Computed values

bare Ir(111), surface Ir atom (bonded to 9 Ir, and to N of the adsorbate; 0.2 Å above the adsorbate-free surface's top heavy atom; one of 3 alike) beside intact adsorbed HfCp(NMe2)3, coverage 0.98 per nm²; RPBE ΔSCF on r²SCAN+rVV10 geometries (remark: its lab check passed, but had no case like this); Ir 4f7/2 core-level binding energy (CLBE, Fermi-level reference, aligned to one measured peak) 60.62 eV; Ir 4f7/2 BE shift from the substrate signal -0.19 eV
the reaction Mo(NH3)F* → Mo(NH3)* + F* on Mo/N-terminated β-Mo2N(001); optB88-vdW//rev-vdW-DF2 (remark: this method puts whole depositions too far uphill); reaction energy for separately adsorbed reactants and products 0.19 eV